Simulation summary

formula & method & remark & electron barrier [eV] & hole barrier [eV] \\
\hline
Pd$_5$In$_3$/ZnSe(001) & r2SCAN with HSE06 band edges & this method failed its lab check & 1.12 & 1.17 \\